{"formula": "S substituting for N at the Pt(311)/GaN(101̄0) interface", "case": "2.02×10¹⁴ per cm²", "xc": "HSE06", "remark": "the reference site may not be converged; a lone dopant may differ; an idealized interface; the same calculation in r2SCAN failed its lab check on Si and Ge", "interfacial segregation energy relative to bulk GaN [eV]": -2.74}
{"formula": "perovskite YScO₃(001)/cubic NiAl(110) interface", "xc": "r²SCAN+rVV10", "remark": "this method missed its lab check", "bulk static dielectric constant of the film material along the film normal": 23.9, "optical permittivity ε_opt of the film material (bulk crystal, along the film normal)": 4.44}
{"formula": "cubic FeCo(110)/cubic Cu₃TaSe₄(110) interface", "xc": "r²SCAN+rVV10", "remark": "this method failed a lab check: work of separation", "work of separation W_sep [J/m²]": 1.69}
{"formula": "In2Se3-oct/GeS vdW heterojunction", "xc": "HSE06 with r²SCAN's spin-orbit shift", "remark": "unreliable, as it has next to no gap", "computed E_g(GeS) [eV]": 2.380, "computed E_g(In₂Se₃-oct) [eV]": 1.504}
{"formula": "tetragonal PtS(101)/trigonal La₂O₃(0001) interface", "xc": "r²SCAN+rVV10", "work of separation W_sep [J/m²]": 1.25, "shortest film–substrate distance [Å]": 2.01, "interfacial dipole energy [eV]": 1.32}
{"formula": "I41/a BaWO4(001) on P-4m2 Ga2AsP(001) [zincblende (100)]", "xc": "r²SCAN+rVV10 with HSE06 band edges", "valence band lineup (BaWO₄ measured from Ga₂AsP) [eV]": -4.60, "conduction band lineup (BaWO₄ measured from Ga₂AsP) [eV]": -0.15}
{"formula": "Si-terminated La₂SiO₅(010) with an Ir(111) overlayer", "xc": "r²SCAN+rVV10", "remark": "this method failed a lab check: a work of adhesion's change between two substrates", "work of separation W_sep [J/m²]": 1.10, "work of adhesion (limited to the metal's work of cohesion) [J/m²]": 1.10, "Young's contact angle [°]": 128}
{"formula": "phosphorus replacing silicon at the interface between TiN(111) and Si(111)", "case": "1.95×10¹⁴ per cm²", "xc": "r2SCAN", "remark": "an idealized interface; this method failed its lab check", "n-type Schottky barrier Φ_Bn [eV]": 0.08, "hole barrier height [eV]": 0.70}
{"formula": "tetragonal ThOTe(001)/cubic Si(100)", "xc": "r²SCAN+rVV10 with HSE06 band edges", "valence band lineup (ThOTe measured from Si) [eV]": -0.42, "conduction band lineup (ThOTe measured from Si) [eV]": -1.00}
{"formula": "NbO(110) with an Au(001) overlayer", "xc": "r²SCAN+rVV10", "work of separation W_sep [J/m²]": 2.74, "work of adhesion (limited to the metal's work of cohesion) [J/m²]": 2.74, "Young's contact angle [°]": 15, "interface distance d_int [Å]": 1.98}
{"formula": "β-Al₀.₇₅In₀.₅Ga₀.₇₅O₃/β-Al₀.₇₅Ga₁.₂₅O₃ heterojunction, strained to β-AlIn₀.₂₅Ga₀.₇₅O₃ (2̄01)", "xc": "a dielectric-dependent hybrid + spin-orbit coupling", "conduction band lineup (β-Al₀.₇₅Ga₁.₂₅O₃ measured from β-Al₀.₇₅In₀.₅Ga₀.₇₅O₃) [eV]": 0.389, "computed E_g(β-Al₀.₇₅In₀.₅Ga₀.₇₅O₃) [eV]": 4.963, "computed E_g(β-Al₀.₇₅Ga₁.₂₅O₃) [eV]": 5.784}
{"formula": "indium replacing silicon at the interface between NiSi₂(001) and Si(001)", "case": "1.69×10¹⁴ per cm²", "xc": "HSE06", "remark": "an idealized interface; the same calculation in r2SCAN failed its lab check", "n-type Schottky barrier Φ_Bn [eV]": 0.28, "hole barrier height [eV]": 0.87}
{"formula": "rutile-type GeO₂(100) with an Ir(001) overlayer", "xc": "r²SCAN+rVV10", "remark": "this method failed a lab check: a work of adhesion's change between two substrates", "work of separation W_sep [J/m²]": 1.27, "work of adhesion (limited to the metal's work of cohesion) [J/m²]": 1.27, "Young's contact angle [°]": 130}
{"formula": "Hg₀.₁₈₇₅Mg₀.₈₁₂₅Te/In₀.₉₃₇₅Ga₀.₀₆₂₅Sb heterojunction, strained to InSb (110)", "xc": "HSE06 + spin-orbit coupling", "remark": "a layer has next to no gap", "valence band lineup (Hg₀.₁₈₇₅Mg₀.₈₁₂₅Te measured from In₀.₉₃₇₅Ga₀.₀₆₂₅Sb) [eV]": -1.134, "computed E_g(Hg₀.₁₈₇₅Mg₀.₈₁₂₅Te) [eV]": 1.982, "computed E_g(In₀.₉₃₇₅Ga₀.₀₆₂₅Sb) [eV]": 0.013}
{"formula": "LaInO₃(001) with a Cr(110) overlayer", "xc": "r²SCAN+rVV10", "remark": "this method failed a lab check: a work of adhesion's change between two substrates", "work of separation W_sep [J/m²]": 2.99, "work of adhesion (limited to the metal's work of cohesion) [J/m²]": 2.99, "Young's contact angle [°]": 93}
{"formula": "a-Si₀.₉Al₀.₁N₁.₃/4H-SiC heterojunction", "xc": "r²SCAN with hybrid band edges", "remark": "a learned potential made the glass; this method failed a lab check: barrier for electrons", "electron tunneling barrier [eV]": 1.05}